First-principles data

* Ti2Mo2Ru (I4/mmm), +1.2% uniaxial strain along [100]: MACE-MPA-0 (machine-learned potential) atomic volume 16 Å^3/atom
* Ge8SiC7 (P3m1), at 1.5 GPa: r²SCAN+rVV10 atomic volume 13 Å^3/atom
* Cd4KRbCs2P4 (C2/m), -1% biaxial strain in the (010) plane: DFT (r2SCAN) atomic volume 30 Å^3/atom
* Rb2Sc2Bi2S (I4/mmm): DFT (PBEsol) atomic volume 32 Å^3/atom
* Co6Hf2C (Fm-3m), no spin: DFT (PBEsol) atomic volume 11 Å^3/atom
* NiRh5Ir4 (P4/mmm): DFT (r2SCAN) atomic volume 14 Å^3/atom
* Sn2Ni2VY (R3m): MACE-MPA-0 (machine-learned potential) atomic volume 19 Å^3/atom
* Pd2RhY2LaGe3 (Amm2): DFT (LDA) atomic volume 19 Å^3/atom
* AgZr2Hf (P4/mmm): OFR2 atomic volume 21 Å^3/atom
* SrTa2As2O11 (Cm): DFT (r2SCAN) atomic volume 15 Å^3/atom
* PbSnFe (Ima2), spins alternating (100) planes: hybrid DFT (HSE06) atomic volume 23 Å^3/atom
* Pt2Hf3Mg (P4/mmm): MS-PBEl atomic volume 19 Å^3/atom
* Ga4Ni5Mn (P4/mmm): SevenNet-0 (machine-learned potential) (remark: doubtful: it relaxed to a cell whose proportions differ from the given one's by over 8%) atomic volume 12 Å^3/atom
* SnAs4Se7 (P-3m1): DFT (LDA) atomic volume 22 Å^3/atom
* Zr2CrWTa4C8 (P-1), +1.5% biaxial strain in the (001) plane: DFT (r2SCAN) atomic volume 12 Å^3/atom
* AuSmGe (Cmc2_1), -2% biaxial strain in the (0001) plane: SevenNet-0 (machine-learned potential) atomic volume 22 Å^3/atom